1. cesium rubidium silver phosphide Cs3RbAg2P2 in Pm, monoclinic: HSE06 theoretical band gap 1.60 eV
2. BiAgOTe in P4/nmm, tetragonal: PBEsol lowest optical phonon at the zone centre (negative if imaginary) 41.39 cm⁻¹
3. magnesium beryllium zinc sulfide MgBe2ZnS4 in P-42m, tetragonal, +2% biaxial strain in the (001) plane: HSE06 lowest optical phonon at the zone centre (negative if imaginary) 117.3 cm⁻¹
4. cobalt silver telluride CoAgTe4 in P2/m, monoclinic, at 0.5 GPa: r²SCAN (remark: without LO-TO splitting) top optical phonon 239 cm⁻¹